PBEsol predicts that a 2D slab of ordered WS1.5Se0.5 (remark: doubtful) has an ionization potential of 5.35 eV. PBE gives the (010) Sr2CuO3 surface (space group Immm) (7.8 Å film) an ionization potential of 3.61 eV. WC gives CuYOS (space group R3m) a calculated smallest direct gap of 1.013 eV. PBEsol predicts that the (100) TaMnSi4 surface (space group C2/m) (3.9 Å film) has a magnetic moment of 0.36 μB/atom.